First-principles data

[r²SCAN] YFe4Al [F-43m]: atomic volume = 15 Å³ per atom
[isotropic Eliashberg theory in r2SCAN] Ti3C2P [P63/mmc]: r2SCAN-based isotropic Migdal–Eliashberg critical temperature corrected for spin-orbit interaction where applicable = 0.4 K
[Boltzmann equation in r2SCAN+rVV10, with Al's mass set to 69.7] Al2GeTe [I-42d], temperature: 300, mass of: Al, mass: 69.7: orientation-averaged phonon thermal conductivity at 300 K from the Boltzmann transport equation using r²SCAN and a modified mass for one element = 13.86 W m-1 K-1, largest eigenvalue of κ_lat (r2SCAN, phonon BTE, T = 300 K, one element's mass altered) = 14.06 W m-1 K-1, κ_lat along the lowest-conductivity axis (T = 300 K, BTE, r²SCAN, mass of one atomic species changed) = 13.45 W m-1 K-1, ratio of maximum to minimum directional lattice thermal conductivity at 300 K from the Boltzmann transport equation with r2SCAN and an altered atomic mass for one element = 1.05, direction-averaged κL at 300 K without isotope scattering (r2SCAN phonon BTE, modified atomic mass for one element) = 14.23 W m-1 K-1, r²SCAN BTE mode-averaged phonon linewidth normalized by frequency at 300 K with mass substitution on one element = 0.79 %
[r2SCAN+rVV10] Sr3Ga2As4 [C2/c]: volumetric mass density = 4.86 g cm⁻³, formation energy ΔEcp relative to the most competing phases = -7 meV per atom, atomisation energy per atom = 3.74 eV per atom [expt.: density 4.847 g/cm³ (single crystal, 200 K, calculated from X-ray cell)]